Compound, System, Functional, Bond distance from magnesium to the nearest carboxyl oxygen of the ligand [angstrom], Greatest interatomic distance between magnesium and a carboxyl oxygen bonded to it [angstrom], Shortest Mg–O(water) distance [angstrom], max. magnesium–water bond length r(Mg–Ow) [angstrom]
[Mg(C2O4)(H2O)4] in water, "octahedral, singlet, ligand bound by 2 carboxyl O; ligand, in any protonation state: oxalate", B3LYP-D4/C-PCM with no outer waters, 2.044, 2.054, 2.085, 2.111